First-principles data

1. Ca3Cr2O7 (I4/mmm): r2SCAN+U electric field gradient V_zz at Cr -7.76 ×10²¹ V/m², η_Q(Cr) 0.29, Cr NQCC (absolute value) 28.1 MHz, highest NQR transition frequency for Cr 14.3 MHz